First-principles data

- non-crystalline InGaZnO₄, Ga atom (bonded to 5 O; 2.79 Å from the defect) at interstitial H (charge -1; as H on metal; nearest metals In at 1.9 Å, In at 1.9 Å, Ga at 2.8 Å, Ga at 2.8 Å and Zn at 3.2 Å): r²SCAN (remark: not checked against measurements; a learned potential made the glass; usually not the lowest form at this charge; includes a lasting rearrangement of the glass; without the cell's charged background, about 0.2 eV higher per unit of positive charge; with the core hole its sign may differ) initial-state Ga 1s binding-energy shift (relative to its element's mean in the defect-free film) -0.41 eV, initial-state Ga 1s binding-energy shift (relative to the same atom without the defect) -0.16 eV